Computed values

W on In's site next to Zr on In's site in bixbyite In2O3 [Ia-3] was studied in PBE0, where its pair binding energy (W_In³⁺ + Zr_In⁺ -> (W_In–Zr_In)⁴⁺, isolated defects minus complex) equals -0.90 eV.
Barium substituting for strontium in celestine (SrSO₄) was studied in DD-RSH-CAM, where its (0/2-) CTL above the VBM equals 8.47 eV and its (0/2-) CTL below the CBM equals 2.21 eV.
A vacant zinc site in ZnMg₂O₃ [Cmc2₁, no. 36] (defect formation energy minimized over growth conditions) was studied in r²SCAN with HSE06 band edges, where its formation energy with the Fermi level at midgap equals 3.68 eV.
Be on Ga's site next to a vacancy of As in zinc-blende GaAs [F-43m] was studied in DFT-HSE06, where its (2+/0) CTL above the VBM equals 0.32 eV and its (2+/0) CTL below the CBM equals 1.03 eV.
Within DFT-r2SCAN, the IrSbS (100) surface [Pca2₁, no. 29] (terminated by SbS over Ir, from the bulk band edges) is found to have an ionization potential (IP) of 5.59 eV.
Within DFT-HSE06, strontium substituting for potassium in KRbS [Pnma, no. 62] is found to have a (+/0) CTL above the VBM of 3.33 eV and a (+/0) CTL below the CBM of 0.07 eV.
Within r²SCAN+U, LuMoO4 [C2/c] is found to have a formation energy of -2.88 eV/atom.
A random alloy of V0.233W0.767B [Cmcm] was studied in DFT-r2SCAN, where its formation energy equals -0.52 eV/atom.
Within DFT-r2SCAN, the rhombohedral β-CuSCN (112̄0) surface (terminated by CuSCN over CuSCN) is found to have a surface formation energy of 0.12 J/m².
Within r²SCAN with HSE06 band edges, Na on Mg's site in Na4MgTeO6 [C2] (remark: further charges may be stable) is found to have a (0/-) CTL above the VBM of 1.80 eV and a (0/-) CTL below the CBM of 2.80 eV.
Si on Mg's site in SrMg3SiN4 [I41/a] (site 16f at 0.03 0.4 0.06, in the growth that favours it most) was studied in r²SCAN with HSE06 band edges, where its E_f(q = +2, EF = E_VBM) equals -3.12 eV.
Titanium substituting for tungsten in 2H-WSe₂ was studied in DFT-HSE06 (remark: another spin is within 0.1 eV), where its net spin moment at charge 0 equals 0 μB.
Within DD-RSH-CAM, arsenic substituting for indium in GaInZnO₄ [R3m, no. 160] (remark: further charges may be stable) is found to have a (2+/0) CTL above the VBM of 3.64 eV and a (2+/0) CTL below the CBM of 0.83 eV.
Within r²SCAN with HSE06 band edges, a vacant sulfur site in ZnCdMg₂S₄ [I4̄2m, no. 121] (defect formation energy minimized over growth conditions) is found to have a formation energy with the Fermi level at midgap of 2.14 eV.
Within DFT-HSE06, C14H20Cl2N2Na2O7S2 [C2] is found to have a calculated bandgap in the monolayer limit of 4.77 eV.
Within r²SCAN with HSE06 band edges, sulfur substituting for nitrogen in Li₆NBr₃ [Ibca, no. 73] (site 8a: 0 0 0) is found to have a (+/0) CTL above the VBM of 3.40 eV and a (+/0) CTL below the CBM of 0.08 eV.